First-principles data

Crystal  Symmetry  Functional  Theoretical electronic band gap [eV]  observed
HfO2  Pca21  MN12-SX  6.16  HfO2 (amorphous): band gap = 5.7 eV (electron energy loss spectroscopy)